[optB88-vdW] CoIr (space group #123) (remark: doubtful: the cell and its end members may not have kept one structure): alloy formation energy referenced to the Fm-3m phases of iridium and cobalt = 9.300 meV/atom